With HISS, we obtain for H_i near the SiO2/Al0.25Ga0.75N interfaces (polar faces of Al0.25Ga0.75N) (1.5 Å inside a-SiO2, from interface 1, the metal face (0001) of Al0.25Ga0.75N against SiO2, bonded to 1 O in the +1 charge state and to 1 Ga in the -1 state) (remark: one site in one model; shallow levels aren't counted) a stable charge with the Fermi level at the VBM of Al0.25Ga0.75N of 1 e and a stable charge with the Fermi level at the CBM of Al0.25Ga0.75N of -1 e.